First-principles data

Within r2SCAN+rVV10 with HSE06 band edges, a gallium substitutional on tungsten in 2H-tungsten(IV) sulfide [P63/mmc, No. 194] (remark: a lower state may be missing; such peaks were too low in GaN; this method missed its lab check on levels) is found to have an emission peak if radiative (electron capture at charge 0) of 1.00 eV.
H at an interstitial site in amorphous In-Zn oxide (In:Zn = 2:1 at. ratio) (168-atom cell, configuration 7, Fermi energy at the conduction band edge, ½H2 reference) was studied in DD-PBE0 (remark: a learned potential made the glass; the activation energy is too high, to judge by measurements), where its lowest formation energy plus long-range migration barrier (charge +1) equals 0.21 eV.
Within HSE06 ΔSCF on r2SCAN+rVV10 geometries, an O atom (in ClMoO2; bonded to Mo) of the adsorbed product of the step MoO2Cl2 → MoO2Cl* + Cl* on pristine (101) facet of anatase TiO2 (0.86 nm⁻² coverage) (remark: its lab check passed, but had no case like this; the product may have lower forms) is found to have a core-level O 1s binding energy (from the vacuum level of the adsorbate-free surface, calibrated to one measured line) of 536.97 eV and a core-level O 1s binding-energy shift (relative to the substrate's own line) of 1.32 eV.
Experimentally, the (100) surface of Al (Fm-3m) has a work function of 4.3 eV (single crystal, (100) face, photoelectric threshold). Within RPBE on rescaled PBEsol geometries, the (100) surface of Al [Fm-3m] (unreconstructed) (remark: not checked against measurements) is found to have a work function of 4.20 eV.